Simulation summary

Formula & Space group & Case & Functional & Remark & Result & lab value \\
\hline
orthorhombic yttrium chromite & - & -0.8% uniaxial strain parallel to [100] & r2SCAN+rVV10 & not the ground state & magnetic moment 0.60 μB per atom & - \\
lanthanum cobalt oxide La$_{2}$Co$_{2}$O$_{5}$ & Pbam & - & MACE-MPA-0 (machine-learned potential) & doubtful: it relaxed to a cell whose proportions differ from the given one's by over 8% & lowest q = 0 optical phonon frequency ν$_{opt}$ (minus sign if imaginary) 36.77 cm^-1 & - \\
Ta-W-Mo compound Ta$_{3}$W$_{2}$Mo & Cmmm & ε$_{biax}$ = +1% in the (100) plane, all other strains zero & DFT (PBEsol) & - & density of states within about 0.4 eV of the Fermi energy 0.770 states/eV per atom; mean in-plane stress (negative in compression) 5.328 GPa & - \\
zirconium scandium aluminum nitride Zr$_{12}$ScAl$_{5}$N$_{6}$ & P$\bar{6}$2m & - & PET-OMat-S (machine-learned potential) & - & bulk modulus B$_{0}$ 121 GPa & - \\
lead lutetium oxide Pb$_{2}$Lu$_{2}$O$_{5}$ & P4/mmm & in the Ba$_{2}$Lu$_{2}$O$_{5}$ lattice & hybrid DFT (HSE06) & - & conduction-band effective mass 0.30 m_e & - \\
Ti2Fe3Co2 & Cm & - & DFT (PBEsol) & doubtful & density of states within about 0.2 eV of the Fermi energy 1.041 states/eV per atom; electron spin polarization in an energy window around E$_{F}$ -25.69 %; maximum local spin moment 2.208 Bohr magnetons & - \\
HfZrTa2NbC5 & Imm2 & +1.5% biaxial strain in the (001) plane & DFT (PBEsol) & - & V/N 11.8 Å^3/atom & - \\
Pb$_{2}$Li$_{2}$STeF$_{2}$ & P4mm & - & r2SCAN+rVV10 & - & ρ 6.636 g/cm³; mean NN distance 2.515 Å; lattice constant a 4.125 Å & - \\
Hg$_{5}$SeTe$_{4}$ & I$\bar{4}$m2 & - & DFT (r2SCAN) & - & ρ 7.696 g/cm³; mean NN distance 2.804 Å; lattice constant a 4.612 Å; c-axis lattice parameter 32.31 Å; ⟨d⟩ from the Hg site to its 4 NNs 2.816 Å & - \\
L12 AgCu3 & Pm-3m & - & hybrid DFT (HSE06) & without LO-TO splitting & highest optical phonon frequency at Γ 206 cm^-1 & - \\
Au-Pd compound Au$_{3}$Pd & I4/mmm & in the Au$_{3}$Cu lattice & DFT (PBEsol) & - & single-crystal elastic constant C33 262.3 GPa; single-crystal elastic constant C44 65.57 GPa; polycrystalline Poisson's ratio ν (Hill average) 0.405; polycrystalline longitudinal elastic wave velocity v$_{l}$ 3.945 km/s; transverse acoustic velocity v$_{T}$ in polycrystalline form 1.579 km/s; Debye temperature derived from elastic moduli 212.5 K & - \\
PbB$_{2}$O$_{3}$F$_{2}$ & P31m & - & rev-vdW-DF2 & - & V/N 10.5 Å^3/atom & - \\
V-Zn compound V$_{3}$Zn$_{2}$ & I4/mmm & - & DFT (PBEsol) & - & V/N 13.0 Å^3/atom & - \\
magnesium metagermanate & R3 & ordered, space group R3, 88% unlike pairs & DFT (PBEsol) & - & formation energy from the elements -2.17 eV per atom & MgGeO3 (phase not stated): formation enthalpy = -2.5046 eV/atom (298 K) \\
gallium bismuth vanadium oxide GaBiV$_{2}$O$_{8}$ & P$\bar{1}$ & in the InGaV$_{2}$O$_{8}$ lattice & hybrid DFT (HSE06) & - & calculated electronic band gap 2.24 eV & - \\
Zr-Ni-Al-Ga compound Zr$_{3}$Ni$_{3}$Al$_{2}$Ga & Amm2 & - & MACE-MPA-0 (machine-learned potential) & without LO-TO splitting & highest optical phonon frequency at Γ 296 cm^-1 & - \\
strontium calcium oxide SrCaO$_{2}$ & P$\bar{3}$m1 & - & MACE-MPA-0 (machine-learned potential) & - & bulk modulus B$_{0}$ 94 GPa & - \\
Mo-Ir-Rh-Cu compound Mo$_{4}$IrRhCu$_{2}$ & P4/mmm & ε$_{biax}$ = -4.5% in the (001) plane & DFT (r2SCAN) & - & ε$_{⊥}$ (normal to the (001) plane) 4.388 % & - \\
Sr3Al2Sn4 & C2/m & - & DFT (PBEsol) & - & density of states within about 0.2 eV of the Fermi energy 0.163 states/eV per atom; Voigt–Reuss–Hill shear modulus 22.20 GPa; modulus of elasticity (Hill average) 56.48 GPa; polycrystalline Poisson's ratio ν (Hill average) 0.272; polycrystalline longitudinal elastic wave velocity v$_{l}$ 3.727 km/s; transverse acoustic velocity v$_{T}$ in polycrystalline form 2.086 km/s & - \\
Co5PdAl6 & Cmmm & +0.5% uniaxial strain along [010] & DFT (PBEsol) & - & lattice constant a 4.048 Å; lattice parameter b 12.19 Å; c-axis lattice parameter 5.732 Å; ρ 6.613 g/cm³; mean NN distance 2.445 Å; min. Al–1NN distance 2.430 Å & - \\
Hf-V-Mo compound HfV$_{4}$Mo & Cmmm & - & r2SCAN+rVV10 & - & V/N 14.9 Å^3/atom & - \\
Hg-Sn-Bi compound HgSnBi$_{2}$ & Fm$\bar{3}$m & - & rev-vdW-DF2 & doubtful: it includes the strain energy of another functional's geometry & formation energy from the elements 0.10 eV per atom & - \\
phenanthrene (C$_{14}$H$_{10}$) & - & P = 1 GPa & rVV10 & - & directionally averaged hole effective mass (harmonic mean) 1.818 m_e & - \\
Cd$_{2}$Mg$_{6}$S$_{5}$Te$_{3}$ & P3m1 & ε$_{biax}$ = +1% in the (0001) plane & hybrid DFT (HSE06) & - & lattice constant a 4.280 Å; c-axis lattice parameter 27.60 Å; ρ 3.465 g/cm³; mean NN distance 2.555 Å; min. Mg–1NN distance 2.431 Å; maximum distance from Mg to its first-shell neighbors 2.799 Å & - \\